{"compound": "bare bixbyite Y2O3(111)", "system": "top Y atom (originally bonded to 5 O) carrying 3 Cl (the surface has 3 H on its O atoms), 1.94 nm² cell", "method": "r2SCAN+rVV10", "remark": "a state may be metastable", "outward displacement of the Y atom [angstrom]": -0.03}